Simulation summary

lithium thioindate (LiInS2) (space group Pna21) / HISS / computed band gap: 3.83 eV; vs measured: band gap = 3.59 eV (298 K)
lithium aluminum telluride (LiAlTe2) (space group I-42d), (110) surface, t_film = 20.2 Å / HSE06 / computed band gap: 2.94 eV